When the hexagonal C40 titanium disilicide(10-11) surface (terminated by half a layer of Si, with Si beneath) is calculated with r²SCAN, the outer atoms move out from slab middle (Si) is -0.57 Å.
We ran HSE on a configurationally random alloy of NiMgGeO₄ [Fd-3m, No. 227] and found that its computed band gap is 4.19 eV.
When the Ni₃Cu(100) surface [P4/mmm, No. 123] (NiCu-terminated, with 2 Ni beneath) is calculated with r²SCAN, the work function is 4.54 eV.
We ran r2SCAN with HSE06 band edges on an O self-interstitial (Oᵢ) in inverse spinel magnesium gallate [Imma, No. 74] (remark: further charges may be stable) and found that its transition level above valence band (+1/0) is 1.26 eV, its transition level below conduction band (+1/0) is 3.29 eV, its transition level above valence band (0/-2) is 3.71 eV and its transition level below conduction band (0/-2) is 0.84 eV.
We ran HSE on Sn on In's site next to interstitial F in InGaZnO4 [P2/m] (an ordered alloy) (remark: Sn_In–F_i(0) is lower with its parts further apart; Sn_In–F_i can rearrange into a lower defect) and found that its net spin moment (charge 0) is 0 μB.
When an O vacancy (V_O) in orthorhombic barium metasilicate (Wyck. 4a, frac. coords. 0.24 0.08 0.9) is calculated with r2SCAN with HSE06 band edges (remark: further charges may be stable), the emission width at 300 K (electron capture at charge +1) is 0.81 eV.
We ran r2SCAN with HSE06 band edges on C replacing Sb (C_Sb) in IrSb₂ [P2₁/c, No. 14] (at (0.16, 0.64, 0.32) on a 4e lattice site) and found that its unpaired electrons (charge +1) is 0.00 and its unpaired electrons (charge 0) is 1.
We ran r2SCAN with HSE06 band edges on a H interstitial (Hᵢ) in chalcopyrite magnesium silicon arsenide [I-42d, No. 122] and found that its transition level above valence band (+1/-1) is 1.05 eV and its transition level below conduction band (+1/-1) is 0.75 eV.